Compound & Space group & System & Method & DOS within ~0.4 eV of E$_F$ [states/eV per atom] \\
\hline
Pd$_3$Ni$_4$Ge$_4$Si & Fmm2 & substitutional Zn on the Pd site (site 1 of 2), 1 in 6 & SCAN & 0.441 \\
IrPtSi2 & Pmn21 & - & PBEsol & 0.149 \\